Calculated properties

## NO adsorbed on Ni/Si-terminated NiSi(010) (axes b < a < c)
detailed balance with unit sticking on optB88-vdW//rev-vdW-DF2 results
remark: the same calculation in rev-vdW-DF2 missed its lab check on binding energies
common logarithm of the desorption rate coefficient k_des in s⁻¹ at 200 °C: -10.5
common logarithm of the desorption rate coefficient k_des in s⁻¹ at 300 °C: -5.7
common logarithm of the desorption rate coefficient k_des in s⁻¹ at 400 °C: -2.3

## Pt (111) surface in Fm-3m, no reconstruction
r²SCAN+rVV10 on rescaled PBEsol geometries results
remark: not checked against measurements
work function φ: 5.83 eV
lab value: work function 5.8 eV (single crystal, (111) face)

## an isolated pair of neutral K and In atoms, lowest electronic state found, head-on collision, by centre-of-mass energy
scalar-relativistic MP2 results
remark: not checked against measurements
distance of closest approach r_0 at E = 1 eV: 2.422 angstrom
distance of closest approach r_0 at E = 3 eV: 2.124 angstrom
distance of closest approach r_0 at E = 10 eV: 1.758 angstrom
distance of closest approach r_0 at E = 30 eV: 1.434 angstrom
distance of closest approach r_0 at E = 100 eV: 1.102 angstrom
distance of closest approach r_0 at E = 300 eV: 0.831 angstrom

## surface reaction CHCHCHCC(ads) + O(ads) → CCHCHCC(ads) + OH(ads) on Mo(111)
harmonic transition-state theory on r²SCAN+rVV10//rev-vdW-DF2 results
remark: the same calculation in rev-vdW-DF2 missed its lab check on barriers
log₁₀(k_1/s⁻¹), forward step, per site with θ = 1 for each adsorbed reactant, T = 200 °C: 4.5
log₁₀(k_1/s⁻¹), forward step, per site with θ = 1 for each adsorbed reactant, T = 300 °C: 6.0
log₁₀(k_1/s⁻¹), forward step, per site with θ = 1 for each adsorbed reactant, T = 400 °C: 7.1
log10 k_b (s⁻¹ per site, unit coverages) at 300 °C: 11.0

## bare Cu(111) surface, SiH2I2 adsorbed, in-plane cell area 0.88 nm²
r²SCAN+rVV10 results
remark: the adsorbed molecule has a nearly broken bond
molecular E_ads, negative for exothermic adsorption: -2.56 eV

## bare Ru(0001), surface Ru atom (bonded to 9 Ru, and to N and C of the adsorbate; 0.1 Å above the adsorbate-free surface's top heavy atom; one of 2 alike) beside intact adsorbed 1,2,4-triazole, coverage 0.99 per nm²
r²SCAN+rVV10 results
smallest bond length d(Ru–Ru): 2.60 angstrom
longest Ru–Ru bond: 2.80 angstrom
interatomic distance of the Ru-N bond (substrate to adsorbate): 2.18 angstrom
interatomic distance of the Ru-C bond (substrate to adsorbate): 2.52 angstrom

## gas-phase reaction Pd(CO)3 → Pd(CO)2 + CO
PBE0-D3(BJ) results
Pd-C bond distance to the departing ligand in the reactant complex: 1.966 angstrom
total Wiberg-Mayer bond order to the leaving ligand: 0.64
compliance-based force constant of the bond that breaks: 166 N/m
Bader charge of the leaving ligand in the reactant: -0.09 e
D_e to unrelaxed fragments: 124 kJ/mol

## Ta-doped InGaZnO4 (R3m, 11.1% of In sites substituted, 1.4×10²¹ cm⁻³), crystal with separate Ga and Zn layers, neutral dopants in a periodic supercell, undoped r2SCAN lattice parameters, without SOC
HSE06 on r²SCAN geometries results
remark: not checked against measurements
average energy above the valence band maximum of the Ta d level in the conduction band: 5.03 eV
bottom of the Ta d level in the conduction band, measured from the valence band maximum: 4.75 eV
highest energy of the Ta d manifold in the CB relative to the VB edge: 5.44 eV
Ta d-level filling in the conduction band: 0.0 %
percentage tantalum character of the resonant Ta d level in the conduction band: 57 %